Computed values

With r2SCAN+rVV10, we obtain for a Sr3Te2S(10-12) slab [P-3m1] (terminated by Sr3Te2S over Sr3Te2S, from the bulk band edges) an E_vac − E_VBM of 4.5 eV.
With r2SCAN+U, we obtain for a CaMnF6(01-12) slab [R-3] (terminated by F over 2 F, from the bulk band edges) an E_vac − E_VBM of 9.8 eV.
Calculations on an ordered Ga0.875Al0.125Sb(110) slab [F-43m] (terminated by Ga4Sb4 over Ga3AlSb4, from the bulk band edges) with r2SCAN+rVV10 yield an E_vac − E_VBM of 4.7 eV.
Calculations on the (103) surface of Sr2Fe2OSe2F2 [I4/mmm] (ending in FeO over Se, from the bulk band edges) with HSE06 yield an E_vac − E_VBM of 5.5 eV.
With HSE06, we obtain for an In2(CN2)3(11-20) slab [R-3c] (terminated by CN4 over 2 C, from the bulk band edges) an E_vac − E_VBM of 7.8 eV.
Calculations on a wolframite-type scandium tantalate(001) slab [P2/c] (terminated by O over O and ScTa, from the bulk band edges) with HSE06 yield an E_vac − E_VBM of 8.2 eV.
With r²SCAN, we obtain for a Li4UO5(101) slab [I4/m] (terminated by Li over O, from the bulk band edges) an E_vac − E_VBM of 5.2 eV.
Calculations on a Sm2SCl4(311) slab [C2/c] (terminated by 2 Cl over SCl, from the bulk band edges) with HSE06 (remark: 4f levels left out) yield an E_vac − E_VBM of 7.9 eV.
Calculations on a potassium tetrafluoroberyllate(100) slab [Pnma] (terminated by K (out of KF) over F (out of KF), K, 3 F, Be, Be, 3 F, K, KF, KF and K, from the bulk band edges) with r²SCAN yield an E_vac − E_VBM of 7.1 eV.
With HSE06, we obtain for an Y2SnSe4(20-1) slab [C2/m] (terminated by Se over Y, from the bulk band edges) an E_vac − E_VBM of 4.8 eV.
With r²SCAN, we obtain for a calcium zinc oxysulfide(10-10) slab [P63mc] (terminated by half a layer of Zn2O2 over CaS, from the bulk band edges) an E_vac − E_VBM of 5.5 eV.
With r²SCAN, we obtain for a Bi4Ta2O11(101) slab [P-1] (terminated by 2 O (out of BiO2) over Bi (out of BiO2) and Bi, from the bulk band edges) an E_vac − E_VBM of 5.8 eV.
Calculations on a WMo2O6(100) slab [P42/mnm] (terminated by O over 2 O, from the bulk band edges) with HSE06 yield an E_vac − E_VBM of 6.4 eV.
Calculations on a SrNiRuO6(001) slab [C2] (terminated by half a layer of Sr over 3 O, from the bulk band edges) with r2SCAN+U yield an E_vac − E_VBM of 3.4 eV.
With HSE06, we obtain for a tin(II) oxide carbodiimide(100) slab [Pccn] (terminated by half a layer of N over half a layer of C, Sn, half a layer of N and O, from the bulk band edges) an E_vac − E_VBM of 5.4 eV.
Calculations on a magnesium cobalt sulfide(110) slab [Fd-3m] (terminated by S over Co, from the bulk band edges) with HSE06 yield an E_vac − E_VBM of 7.0 eV.
With r²SCAN, we obtain for a Zn2GaO2N(010) slab [Cmc21] (terminated by Zn2GaO2N over Zn2GaO2N, from the bulk band edges) an E_vac − E_VBM of 6.1 eV.
With HSE06, we obtain for a Hg2CdSeS2(110) slab [Cmc21] (terminated by HgCdSeS over Hg2S2, from the bulk band edges) an E_vac − E_VBM of 6.1 eV.
Calculations on the (001) surface of NdSeF [P4/nmm] (ending in Se over Nd, from the bulk band edges) with r²SCAN (remark: 4f levels left out) yield an E_vac − E_VBM of 6.4 eV.
With HSE06, we obtain for a UH12C8O6(001) slab [P-1] (terminated by half a layer of U over O, from the bulk band edges) an E_vac − E_VBM of 6.3 eV.
Calculations on a Cu2CdSiSe2S2(101) slab [C2] (terminated by Cu2CdSiSe2S2 over Cu2CdSiSe2S2, from the bulk band edges) with HSE06 yield an E_vac − E_VBM of 6.0 eV.
Calculations on a NaCl-type barium selenide(110) slab (terminated by BaSe over BaSe, from the bulk band edges) with r2SCAN+rVV10 yield an E_vac − E_VBM of 4.6 eV. Measurements on BaSe (cubic, Fm-3m) find an ionisation energy of 4.7 eV (298 K, photoelectric threshold).
With r2SCAN+rVV10, we obtain for the (10-1) surface of VSe4 [C2/c] (ending in Se over 2 Se and Se, from the bulk band edges) an E_vac − E_VBM of 5.1 eV.
Calculations on a SrRuF6(1-10) slab [P-1] (terminated by F over F and F, from the bulk band edges) with r²SCAN yield an E_vac − E_VBM of 7.1 eV.